First-principles data

r2SCAN ΔSCF run on molybdenite (molybdenum disulfide) (P63/mmc), (Ti_{Mo}–Se_{S}) defect complex, 2H polytype, at the measured lattice, charge -2, atom: Ti with 5 S at 2.40 Å and 1 Se at 2.52 Å, part of the defect (remark: such values missed their lab check, which had only other elements) finished: Ti 2p BE shift referenced to the titanium-on-molybdenum defect with charge -2 = -0.03 eV, Ti 2p BE shift due to initial-state effects, relative to the Ti-on-Mo defect at q = -2 = -0.02 eV, Ti 2p XPS shift due to final-state effects (referenced to titanium substituting for molybdenum in the -2 charge state) = -0.01 eV
r2SCAN meta-GGA run on amorphous ternary oxide containing indium and zinc in a mole ratio of 1 to 1, O atom (bonded to 2 In and 2 Zn; 2.81 Å from the defect) at an O vacancy (charge +2; the missing O was bonded to 2 In and 2 Zn; nearest metals In at 2.4 Å, In at 2.7 Å, Zn at 2.7 Å, Zn at 2.7 Å and Zn at 2.7 Å) (remark: not checked against measurements; a learned potential made the glass; without the cell's charged background, about 0.2 eV higher per unit of positive charge; with the core hole its sign may differ) finished: O 1s BE shift (initial state only) vs. mean O BE of the defect-free film = 0.37 eV, initial-state contribution to the O 1s binding energy shift, referenced to the same atom with no defect present = 0.25 eV
r2SCAN+rVV10 run on substitutional Al on the Se site in freestanding InSe monolayer (remark: a lower bound, as the guest's own compounds aren't counted; not checked against measurements) finished: energy of formation when neutral, indium-rich, taking aluminum from its fcc crystal = 2.34 eV, energy of formation when neutral, selenium-rich, taking aluminum from its fcc crystal = 3.54 eV
r2SCAN meta-GGA run on amorphous indium gallium zinc oxide with an atomic ratio of In:Ga:Zn = 1:3:6, O atom (bonded to 2 Ga and 2 Zn; to 1 Ga and 2 Zn without the defect; 3.59 Å from the defect) at an O vacancy holding one H (charge -1; as H on metal; the missing O was bonded to 4 Zn; nearest metals Zn at 1.6 Å, Zn at 1.8 Å, Zn at 1.8 Å, Zn at 2.3 Å and Zn at 3.1 Å) (remark: not checked against measurements; a learned potential made the glass; metals trap two of the electrons, and in HSE06 such forms are almost never as stable as charge +1; without the cell's charged background, about 0.2 eV higher per unit of positive charge; with the core hole its sign may differ) finished: O 1s BE shift (initial state only) vs. mean O BE of the defect-free film = 0.21 eV, initial-state contribution to the O 1s binding energy shift, referenced to the same atom with no defect present = 0.15 eV